Simulation summary

formula	space group	case	method	calculated band gap [eV]	experimental value
Sn2SiO6	#4	-	r2SCAN+rVV10	2.0	-
ReBrCl3	#61	-	r2SCAN+rVV10	1.4	-
MnS	P63/mmc	-	HSE06	2.2	-
HgAs2S4	#5	-	r2SCANh	2.6	-
ZrReB3	Cmcm	-	r²SCAN	0.0	-
FeInTe2	Fdd2	-	HSE06	0.8	-
BaCa3TiAs4	#218	-	HSE06	1.9	-
spinel Co3Se4	Fd-3m	-	HSE06	1.2	-
LiSiBO4	I-4	-	HSE06	8.6	-
Ba3V2O8	R-3m	-	HSE06	5.4	optical gap 4.0 eV (rhombohedral, fundamental absorption boundary, optical absorption)
Mn2SiO4	#70	-	HSE06	3.6	-
Fe2Ga2Ge3	#62	-	r²SCAN	0.0	-
Co2Ge3S8	#81	-	HSE06	2.8	-
MgAl2Se4	#111	-	HSE06	3.1	-
VMo2Cr	#129	-	r²SCAN	0.0	-
Al2Te3	Cc	no spin	r2SCAN+rVV10	1.7	Al2Te3 (phase not stated): band gap 2.5 eV